First-principles data

crystal	symmetry	case	functional	remark	a$_{iso}$(¹⁷O) [MHz]	anisotropic part b of the ¹⁷O hyperfine interaction (A∥ = a$_{iso}$ + 2b) [MHz]
monoclinic HfO$_2$	P2$_1$/c	niobium-barium pair (NbHf–BaHf), charge 0, spin 1/2, about C1 symmetry, nucleus: O with 2 Hf at 2.00 to 2.06 Å, 1 O at 2.04 Å and 1 Ba at 2.45 Å, 2.04 Å from the atom with the most spin	r2SCAN on HSE06 geometries	this charge is never the stable one; in a test radical the isotropic part was over 25% off the all-electron value	-84.4	-70.4